| Crystal | System | Method | Remark | log10 of the net rate per site in s⁻¹ at 150 °C, for this reaction in the absence of competing ones | log10 of the net rate per site in s⁻¹ at 250 °C, for this reaction in the absence of competing ones | log10 of the net rate per site in s⁻¹ at 350 °C, for this reaction in the absence of competing ones |
|---|---|---|---|---|---|---|
| methyl-terminated amorphous SiO2 with residual OH (2.8 Si-CH3 and 1.4 OH per nm²), a model of SiOCH | reaction O-H* + Ru(EtCp)2 → O-Ru(EtCp)* + EtCpH (Ru(EtCp)2 = bis(ethylcyclopentadienyl)ruthenium) at a full inhibitor layer of methanesulfonic acid (bound by MeSO3H + OH* → CH3SO3* + H2O; 0.7 per nm²), 1.45 nm² cell, gas at 10 Pa | transition-state theory on ωB97M-V//r2SCAN+rVV10 | not checked against measurements; one patch of a glass that a learned potential made; the slab may have a lower form; with estimated vibrations | -24.7 | -20.2 | -17.1 |